At the r2SCAN+rVV10 level, the wurtzite polymorph of GaN ((0001)-oriented film at -1% epitaxial strain, biaxial, uniform switching through the hexagonal layered (h-BN-type) phase) shows a V‡ per cation site of 22.13 Å3, a saddle-point c/a ratio of 1.643 and a theoretical energy gap (at the transition state) of 2.68 eV.
According to r2SCAN+rVV10, HfO2:Si (polar orthorhombic, Pca2_1) with Si on 6.25% of cation sites and 1.56% of O sites vacant, the vacancies uncompensated (σ = 0, one Hf30Si2O63 SQS supercell, coherent polarization reversal with polar/spacer layer exchange) (remark: another path to the same state is lower) has a V‡ per cation site of 34.37 Å3 and a theoretical energy gap (at the transition state) of 2.07 eV.
According to r2SCAN+rVV10, polar orthorhombic (Pca21) Hf0.5Zr0.5O2 with Yb on 6.25% of the cation sites and compensating vacancies on 1.56% of the O sites (stress-free, one quasi-random Hf15Zr15Yb2O63 cell, uniform polarization reversal through the tetragonal structure) (remark: 4f levels left out) has a V‡ per cation site of 33.72 Å3 and a theoretical energy gap (at the transition state) of 4.24 eV.
According to r2SCAN+rVV10, the antipolar Pbca phase of HfO2 with Y and Nb substituted on 6.25% and 6.25% of the cation sites, respectively (zero pressure, one Hf28Y2Nb2O64 SQS) has a volume per cation site of 33.08 Å3.
At the r2SCAN+rVV10 level, layered h-AlN (constrained flat) with 25% In on the cation sublattice and the dopants successively filling adjacent c-planes (Al36In12N48 cell at its equilibrium lattice parameters) shows a volume per cation site of 22.42 Å3 and a c/a ratio of 1.274.
According to r2SCAN+rVV10, ferroelectric orthorhombic (Pca2_1) HfO2 with 1.56% uncompensated oxygen vacancies (per O site) (pseudomorphic to the polar phase's (111) plane biaxially strained by 0%, adopting its own minimum-energy orientation, Hf32O63 cell) has a volume per cation site of 33.01 Å3 and a mean biaxial stress (tension positive) of -0.1 GPa.
According to r2SCAN+rVV10, (Ca, Hf) co-doped layered hexagonal GaN with 16.7% Ca and 16.7% Hf on the cation sites, layers held flat (zero pressure, one Ga32Ca8Hf8N48 SQS) has a volume per cation site of 24.68 Å3 and a c/a ratio of 1.333.
At the r2SCAN+rVV10 level, gadolinium- and scandium-doped Pca2_1 HfO2 with the two dopants on 3.12% and 3.12% of the cation sites respectively and 1.56% of the O sites vacant for charge compensation (zero pressure, one Hf30GdScO63 SQS) shows a volume per cation site of 33.38 Å3 and an average anion off-centering along the polar direction, relative to the fluorite sites of 0.273 angstrom.
At the r2SCAN+rVV10 level, monoclinic P21/c ZrO2 doped with 6.25% Ce on the cation sites (film constrained in plane to the (111) net of the polar phase, biaxially strained by -3%, own lowest-energy orientation, alloy modeled by one Zr30Ce2O64 SQS) shows a volume per cation site of 34.51 Å3 and a mean biaxial stress (tension positive) of -7.3 GPa.
According to r2SCAN+rVV10, t-phase ZrO2 (P42/nmc) with 3.12% Ba (cation-site basis) and 1.56% compensating O vacancies (O-site basis) (film constrained in plane to the (111) net of the polar phase, biaxially strained by -2%, own lowest-energy orientation, alloy modeled by one Zr31BaO63 SQS) (remark: the tetragonal cell is distorted, and is tetragonal only on average) has a volume per cation site of 33.97 Å3 and a mean biaxial stress (tension positive) of -1.9 GPa.
According to r2SCAN+rVV10, scandium-doped Hf0.5Zr0.5O2 in the polar Pca2_1 phase, Sc on 6.25% of cation sites with compensating V_O on 1.56% of O sites (uniform switching through the tetragonal structure, (111) film, ε_biax = -2%, one quasirandom Hf15Zr15Sc2O63 cell) has a V‡ per cation site of 33.14 Å3 and a theoretical energy gap (at the transition state) of 4.35 eV.
According to r2SCAN+rVV10, tetragonal (P42/nmc) ZrO2 with Ge on 6.25% of the cation sites (clamped to the polar phase's (001) plane at -1% biaxial strain, in its own lowest orientation, one quasi-random Zr30Ge2O64 cell) has a volume per cation site of 33.31 Å3 and a mean biaxial stress (tension positive) of -2.5 GPa.
According to r2SCAN+rVV10, wurtzite GaN with Sc on 50% of the cation sites, with the dopants filling whole columns along c (stress-free, Ga24Sc24N48 cell, lowest unconstrained path found for polarization reversal in 48 formula units) has a V‡ per cation site of 24.77 Å3, a saddle-point c/a ratio of 1.371 and a theoretical energy gap (at the transition state) of 1.93 eV.
At the r2SCAN+rVV10 level, yttrium-doped ZrO2 in the polar Pca2_1 phase, Y on 6.25% of cation sites with compensating V_O on 1.56% of O sites (film constrained in plane to the (111) net of the polar phase, biaxially strained by -1%, own lowest-energy orientation, alloy modeled by one Zr30Y2O63 SQS) shows a volume per cation site of 33.91 Å3 and a mean biaxial stress (tension positive) of -3.4 GPa.
According to r2SCAN+rVV10, cubic rocksalt (B1) ZnO with 8.33% beryllium substitution on the cation sublattice (zero pressure, one Zn44Be4O48 SQS) has a volume per cation site of 19.13 Å3.
At the r2SCAN+rVV10 level, Mg,Ta-codoped polar orthorhombic ZrO2 (Pca2₁) with 3.12% Mg and 6.25% Ta on the cation sites (zero pressure, one Zr29Ta2MgO64 SQS) shows a volume per cation site of 33.63 Å3 and an average anion off-centering along the polar direction, relative to the fluorite sites of 0.284 angstrom.